DFT results

*SiBr2I2 → *SiBr2I + *I on t-MoSi2(112) (tetragonal phase, Si-terminated) by optB88-vdW//rev-vdW-DF2 (remark: the same calculation in rev-vdW-DF2 missed its lab check; an adsorbate has partly split) → transition-state energy relative to the adsorbed reactant 0.50 eV
TiO2 (rutile), (101) film at -2% biaxial strain, space group P21/c, the ideal rutile cell's axes by r2SCAN+rVV10 (remark: not checked against measurements) → cell length a 4.542 angstrom, unit-cell edge length b 4.492 angstrom, c-axis length 2.965 angstrom, V/f.u. 30.23 Å³, max(abs(α − 90°), abs(β − 90°), abs(γ − 90°)) 1.9 degrees
CuI/Cu(111) by rev-vdW-DF2 → zero-point energy change on adsorption (ΔZPE) 0.02 eV, q_Bader(ads) -0.14 e, work function change upon adsorption at one adsorbate per 0.9 nm² -0.25 eV, highest unscaled harmonic adsorbate frequency ω_max 175 cm-1
elementary step CH2* + O* → CH* + OH* on Rh(211) by r2SCAN+rVV10//rev-vdW-DF2 (remark: not checked against measurements; the slab's lower magnetic state isn't used) → surface reaction energy ΔE, each adsorbate in its own cell -0.84 eV
cubic aluminum (Al) (space group No. 225), B atoms randomly occupying interstitial sites, c = 2.9/100 per lattice site by PBEsol → typical B–B nearest-neighbor distance 5.31 angstrom, typical separation of B from its nearest Al neighbour 2.12 angstrom, typical Al–Al nearest-neighbor distance 2.78 angstrom
amorphous indium gallium zinc oxide with an atomic ratio of In:Ga:Zn = 4:1:1, O atom (bonded to 1 In, 1 Ga and 1 Zn; 2.84 Å from the defect) at an O vacancy (charge +2; the missing O was bonded to 1 In, 1 Ga and 2 Zn; nearest metals In at 2.3 Å, Zn at 2.4 Å, Zn at 2.5 Å, Ga at 3.1 Å and Zn at 3.2 Å) by LAK on r2SCAN geometries (remark: such values missed their lab check; a learned potential made the glass; includes a lasting rearrangement of the glass) → ¹⁷O QCC (C_Q) 3.87 MHz
cubic iridium (Ir) (space group No. 225), Al_Ir-C_i pair, 108-site cell, d_pair = 2.18 Å, 4 host neighbors in common, CN(C–Ir) = 5 by r2SCAN (remark: not checked against measurements; the interaction reaches far, so further shells and periodic images may matter) → binding energy (positive for attraction) 0.035 eV
the gas-phase reaction [MgI2]2 → 2 MgI2 by ωB97M-V//PBE0-D3(BJ) (remark: not checked against measurements) → enthalpy change of dissociation at 298 K 137.5 kJ mol⁻¹, reaction free energy at 298 K and 1 bar 95 kJ mol⁻¹, reaction free energy at 500 K and 1 bar 63 kJ mol⁻¹, reaction free energy at 700 K and 1 bar 32 kJ mol⁻¹